PET-OMat-S (machine-learned potential) run on MnCoB2 (Pmn21), +1% uniaxial strain along [100], other dimensions held finished: strain energy = 1.146 meV/atom, tension-positive uniaxial stress = 4.558 GPa
Stillinger-Weber (force field) run on ordered ZnS0.5Te0.5 (R3m, No. 160) finished: atomic volume = 24.3 Å³/atom